Computed values

* KCN in P4mm: r2SCAN meta-GGA ΔEf -0.3 eV per atom [measured: KCN (Fm-3m): formation enthalpy = -113 kJ/mol, or -0.3904 eV/atom (298 K)]
* Cs8Cu7Cl16 in No. 71: r2SCAN meta-GGA ΔEf -1.5 eV per atom